Simulation summary

When W replacing Al at the Σ5 (310) symmetric tilt boundary about [001] in the θ phase CuAl₂ (Al substitutional site, 1.6 Å off the boundary plane, 1 solute/0.91 nm²) is calculated with r2SCAN meta-GGA (remark: not checked against measurements), the segregation energy relative to a substitutional site in bulk CuAl₂ (negative = favorable segregation) is 0.11 eV.